crystal & symmetry & case & functional & remark & result & expt. \\
\hline
orthorhombic ZrAuAl$_2$ & Cmcm & (010) surface plane, 15.3 Å thin film & hybrid DFT (HSE06) & doubtful: it includes the strain energy of another functional's geometry & E$_{surf}$ 1.71 J m-2 & - \\
tetragonal AgCu$_2$I$_4$ & I$\bar{4}$ & neutral vacancy on the Ag sublattice (VAg), 35-atom cell, μ$_i$ = μ$_i$(pure element) & MACE-MPA-0 (machine-learned potential) & - & ΔE$_f$ 0.72 eV & - \\
hexagonal CaO & P6$_3$/mmc & (10$\bar{1}$1) surface plane, 8.3 Å thin film & HISS & - & conduction band minimum below the vacuum level 2.44 eV & CaO (Fm-3m): electron affinity 0.8 eV (approximate) \\
tetragonal Ra$_2$YOsO$_6$ & I4/mmm & neutral vacancy on the Ra sublattice (VRa), 40-site supercell & GAM & not the ground state & net magnetic moment of the simulation cell (spin only) 10 μB; highest spin magnetic moment among all atomic sites 1.656 μB & - \\
triclinic CsVSSe$_2$ & P$\bar{1}$ & (010) surface plane, 6.6 Å thin film & DFT-PBEsol & - & net spin moment 0.00 μ_B/atom & - \\
BaFeN3 & C2/m & (010) surface, 6.6 Å film & DFT (r2SCAN) & - & theoretical band gap E$_g$ 0.00 eV & - \\
2H-TaS$_2$ & P6$_3$/mmc & substitutional Cl impurity at the S site (ClS), 1 out of 16 & r2SCAN+D3(BJ) & doubtful: the cells may differ in a second way, such as a distortion that only some of them made, so their differences needn't come from the stated change & energy of substitution -0.76 eV & - \\
InN & F-43m & Cr substituting for In, 1 in 16 & DFT (r2SCAN) & doubtful: the moment doesn't fit the electron count, so bands are partly filled on this k-mesh & net magnetic moment of the simulation cell (spin only) 2.037 μB; highest spin magnetic moment among all atomic sites 1.776 μB & - \\
Y5Ru2Ga & Fmmm & - & DFT (LDA) & - & N(E) within ~0.4 eV of E$_F$ 0.806 states/eV per atom & - \\
tetragonal MgTiCu$_4$In$_2$ & P4/mmm & - & hybrid DFT (HSE06) & - & N(E) within ~0.4 eV of E$_F$ 0.280 states/eV per atom & - \\
orthorhombic CaBi$_2$O$_4$ & Fdd2 & (010) surface plane, 8.9 Å thin film & hybrid DFT (HSE06) & - & theoretical lowest direct bandgap 3.398 eV & - \\
La$_6$In$_2$Sb & - & (10$\bar{1}$0) surface slab, thickness t ≈ 8 Å (ordered-cell indices), Al substitution at the outermost In sites & PBEsol+SOC & - & N(E) within ~0.2 eV of E$_F$ 1.642 states/eV per atom & - \\
monoclinic Sc$_5$SbSe$_4$ & C2/m & substitutional Cl impurity at the Se site (ClSe) (site 1 of 2), 1 out of 12 & hybrid DFT (HSE06) & - & N(E) within ~0.4 eV of E$_F$ 0.437 states/eV per atom & - \\
rhombohedral Pt$_4$Ag & R$\bar{3}$m & (10$\bar{1}$1) surface plane, 9.5 Å thin film & DFT (r2SCAN) & - & E$_{surf}$ 1.78 J m-2 & - \\
AgMnSe2 & R3m & Ga substituting for Mn, 1 in 7 & DFT-PBEsol & not the ground state & N(E) within ~0.4 eV of E$_F$ 0.520 states/eV per atom; DOS spin polarization near E$_F$ 10.69 %; net magnetic moment of the simulation cell (spin only) 21.41 μB; highest spin magnetic moment among all atomic sites 3.560 μB & - \\
tetragonal Y$_2$Ir$_4$Ge$_3$Si & P$\bar{4}$m2 & - & DFT (r2SCAN) & - & lattice parameter along the a axis 4.172 Å; lattice constant c 10.03 Å & - \\